Computed values

## monoclinic VPtSSe<sub>3</sub> [Pm]
r²SCAN results
density of electronic states g(E) within roughly 0.2 eV on either side of the Fermi level: 0.074 states/eV per atom
spin polarization near the Fermi level: 40.13 %
largest atomic spin magnetic moment: 1.201 μB